Formula & Symmetry & Theory & Remark & Energy of formation [eV per atom] \\
\hline
Sn2FeCa & Cmcm, no. 63 & DFT (PBEsol) & - & -0.22 \\
Al5PtRu5Nb & I-4m2, no. 119 & DFT (PBEsol) & - & -0.75 \\
La3MgO & Pm-3m, no. 221 & DFT (PBEsol) & - & -1.25 \\
NiCo5Al2 & I4/mmm, no. 139 & DFT-LDA & - & -0.24 \\
NiPbCl6 & R-3 & optB88-vdW & - & -0.91 \\
C6H18Si2Po & C2/c, no. 15 & r²SCAN+D3(BJ) & - & -0.23 \\
Pb2Zn2S3Te & R3m & DFT (PBEsol) & - & -0.44 \\
ScLaOTe2 & P4/nmm, no. 129 & revTPSS & - & -2.12 \\
InY4S3 & I4/mmm, no. 139 & DFT (PBEsol) & - & -1.67 \\
GeBiTe3 & P2_1/m, no. 11 & DFT-LDA & doubtful: it includes the strain energy of another functional's geometry & -0.11 \\
NbV4Co & F-43m & HSE06 hybrid DFT & doubtful: it includes the strain energy of another functional's geometry & 0.15 \\
FeCo9Pd2 & P3m1 & PET-OMat-S (machine-learned potential) & - & 0.05 \\